Calculated properties

Experiment gives Cs2S2O6 (P63mc) a refractive index of 1.523 (at 589 nm, in the basal plane). At the HSE level, cesium dithionate (space group P6₃mc) shows an electronic part of the relative permittivity (εel) of 2.30, a n of 1.51, a birefringence Δn of 0.016, a normal-incidence reflectivity from ε∞ of 0.042 and a clamped-ion polarisability of 14.7 Å³ per formula unit.

According to r²SCAN, K₃B₃O₄(OH)₄·2H₂O (space group Cmc2₁) has an electronic part of the relative permittivity (εel) of 2.32, an ε0 − ε∞ of 3.94, a n of 1.52, a birefringence Δn of 0.044, a normal-incidence reflectivity from ε∞ of 0.043 and a clamped-ion polarisability of 17.4 Å³ per formula unit.

According to r2SCAN and r2SCAN+rVV10, LiH4IO6·H2O (space group P-1) has an electronic part of the relative permittivity (εel) of 2.75, an ε0 − ε∞ of 3.47, a n of 1.66, a birefringence Δn of 0.086, a normal-incidence reflectivity from ε∞ of 0.061 and a clamped-ion polarisability of 11.5 Å³ per formula unit.

At the PBEsol+U level, double perovskite barium nickel tungstate shows an electronic part of the relative permittivity (εel) of 5.04, an ε0 − ε∞ of 15.9, a n of 2.25, a birefringence Δn of 0.000, a normal-incidence reflectivity from ε∞ of 0.147 and a clamped-ion polarisability of 17.8 Å³ per formula unit.

At the r²SCAN level, BaSrZnN2 (space group I4mm) shows an electronic part of the relative permittivity (εel) of 6.06, an ε0 − ε∞ of 18.0, a n of 2.46, a birefringence Δn of 0.527, a normal-incidence reflectivity from ε∞ of 0.178 and a clamped-ion polarisability of 15.6 Å³ per formula unit.

At the r2SCAN+rVV10 and PBEsol+U level, MnGeS₄ (space group C2/m) shows an electronic part of the relative permittivity (εel) of 13.6, an ε0 − ε∞ of 7.37, a n of 3.68, a birefringence Δn of 1.243, a normal-incidence reflectivity from ε∞ of 0.328 and a clamped-ion polarisability of 22.1 Å³ per formula unit.

According to r²SCAN, Ba₂GaNbO₆ (space group Fm3̄m) has an electronic part of the relative permittivity (εel) of 4.71, an ε0 − ε∞ of 28.4, a n of 2.17, a birefringence Δn of 0.000, a normal-incidence reflectivity from ε∞ of 0.136 and a clamped-ion polarisability of 17.3 Å³ per formula unit.

According to r²SCAN, AlGeP (space group P3m1) has an electronic part of the relative permittivity (εel) of 9.80, an ε0 − ε∞ of 1.57, a n of 3.13, a birefringence Δn of 0.079, a normal-incidence reflectivity from ε∞ of 0.266 and a clamped-ion polarisability of 11.4 Å³ per formula unit.

At the r2SCAN+U and HSE06 level, LaVO3 (space group Imma) (remark: has imaginary modes) shows an electronic part of the relative permittivity (εel) of 5.15, a n of 2.27, a birefringence Δn of 0.148, a normal-incidence reflectivity from ε∞ of 0.151, a clamped-ion polarisability of 8.39 Å³ per formula unit and a frequency of the highest polar LO mode of 734 cm^-1.

At the HSE level, CsEuBr3 (space group Pnma) shows an electronic part of the relative permittivity (εel) of 2.92, a n of 1.71, a birefringence Δn of 0.011, a normal-incidence reflectivity from ε∞ of 0.069 and a clamped-ion polarisability of 18.2 Å³ per formula unit.

At the HSE level, UTiNb₂O₁₀ (space group Fddd) shows an electronic part of the relative permittivity (εel) of 4.46, a n of 2.11, a birefringence Δn of 0.128, a normal-incidence reflectivity from ε∞ of 0.128 and a clamped-ion polarisability of 24.4 Å³ per formula unit.

At the r²SCAN level, DyAlO3 (space group Pnma) shows an electronic part of the relative permittivity (εel) of 3.86, an ε0 − ε∞ of 12.5, a n of 1.96, a birefringence Δn of 0.035, a normal-incidence reflectivity from ε∞ of 0.106 and a clamped-ion polarisability of 5.91 Å³ per formula unit.

According to HSE, fresnoite-type Ba₂VSi₂O₈ has an electronic part of the relative permittivity (εel) of 3.03, a n of 1.74, a birefringence Δn of 0.014, a normal-incidence reflectivity from ε∞ of 0.073 and a clamped-ion polarisability of 18.2 Å³ per formula unit.

According to HSE, Ag₂AuGaF₆ (space group C2/m) has an electronic part of the relative permittivity (εel) of 3.32, a n of 1.82, a birefringence Δn of 0.270, a normal-incidence reflectivity from ε∞ of 0.085 and a clamped-ion polarisability of 14.6 Å³ per formula unit.

According to r2SCAN and HSE06, Y₆FeSi₂S₁₄ (space group P3) has an electronic part of the relative permittivity (εel) of 6.35, an ε0 − ε∞ of 9.70, a n of 2.52, a birefringence Δn of 0.002, a normal-incidence reflectivity from ε∞ of 0.186 and a clamped-ion polarisability of 72.8 Å³ per formula unit.

According to r²SCAN, Na₂MoO₂F₄ (space group P2₁/c) has an electronic part of the relative permittivity (εel) of 2.24, an ε0 − ε∞ of 3.10, a n of 1.50, a birefringence Δn of 0.065, a normal-incidence reflectivity from ε∞ of 0.040 and a clamped-ion polarisability of 8.89 Å³ per formula unit.

Measurements on SiO2 (amorphous) find an electronic permittivity of 2.25. Measurements on SiO2 (quartz, P3121) find a refractive index of 1.552 (single crystal, at 515 nm) and a size of the birefringence of 0.00911 (single crystal, at 589 nm). According to HSE, SiO2 (space group R-3) has an electronic part of the relative permittivity (εel) of 1.91, a n of 1.38, a birefringence Δn of 0.010, a normal-incidence reflectivity from ε∞ of 0.026 and a clamped-ion polarisability of 2.97 Å³ per formula unit.

According to HSE, CuCdGaS₃ (space group Cm) has an electronic part of the relative permittivity (εel) of 6.08, a n of 2.47, a birefringence Δn of 0.054, a normal-incidence reflectivity from ε∞ of 0.179 and a clamped-ion polarisability of 18.6 Å³ per formula unit.

Measurements on Mg2P2O7 (P21/c) find a refractive index of 1.602. At the r²SCAN level, beta-magnesium pyrophosphate shows an electronic part of the relative permittivity (εel) of 2.63, an ε0 − ε∞ of 5.66, a n of 1.62, a birefringence Δn of 0.033, a normal-incidence reflectivity from ε∞ of 0.056 and a clamped-ion polarisability of 9.88 Å³ per formula unit.

According to r2SCAN and r2SCAN+rVV10, NaHoSe₂ (space group R3̄m) has an electronic part of the relative permittivity (εel) of 5.47, an ε0 − ε∞ of 7.33, a n of 2.34, a birefringence Δn of 0.298, a normal-incidence reflectivity from ε∞ of 0.161 and a clamped-ion polarisability of 14.2 Å³ per formula unit.

At the HSE level, AlCrSbO₆ (space group P4₂nm) shows an electronic part of the relative permittivity (εel) of 5.00, a n of 2.24, a birefringence Δn of 0.064, a normal-incidence reflectivity from ε∞ of 0.146 and a clamped-ion polarisability of 12.2 Å³ per formula unit.

According to r²SCAN, LiTlO₂ (space group I4₁/amd) has an electronic part of the relative permittivity (εel) of 5.93, a n of 2.44, a birefringence Δn of 0.155, a normal-incidence reflectivity from ε∞ of 0.175, a clamped-ion polarisability of 7.09 Å³ per formula unit and a frequency of the highest polar LO mode of 552 cm^-1.

According to r2SCAN and r2SCAN+rVV10, HgCdTe₂ (space group P4̄m2) has an electronic part of the relative permittivity (εel) of 10.7, an ε0 − ε∞ of 6.13, a n of 3.28, a birefringence Δn of 0.037, a normal-incidence reflectivity from ε∞ of 0.283 and a clamped-ion polarisability of 25.3 Å³ per formula unit.

At the r²SCAN level, Ca₃Ga₂P₄ (space group Pnnm) shows an electronic part of the relative permittivity (εel) of 8.80, an ε0 − ε∞ of 7.57, a n of 2.97, a birefringence Δn of 0.166, a normal-incidence reflectivity from ε∞ of 0.246 and a clamped-ion polarisability of 34.3 Å³ per formula unit.